Computed values

formula	system	functional	force pulling the W back (at 162.68 fs) [eV/Å]	force pulling the W back (at 210.68 fs) [eV/Å]	force pulling the W back (at 270.68 fs) [eV/Å]
W(110)-(2×1)-O, 0.5 ML O in threefold hollow sites	recoil ejection of W from the surface, kick along the outward normal to the W atom, which has 10 W-W and 1 W-O bonds to the surface and lies 1.20 Å below the highest atom, 1.13 nm² cell at 0 K, one trajectory after a recoil of 11.22 eV	r2SCAN molecular dynamics	1.25	0.59	0.24